Crystal; Theory; Remark; Harmonic free energy of adsorption at 10 Pa (200 °C) [eV]; Harmonic free energy of adsorption at 10 Pa (300 °C) [eV]; Harmonic free energy of adsorption at 10 Pa (400 °C) [eV]
SiFI₃ surface species on a Mo₅Si₃(110) slab with silicon termination; rev-vdW-DF2; this method missed its lab check on binding energies; 0.53; 0.79; 1.05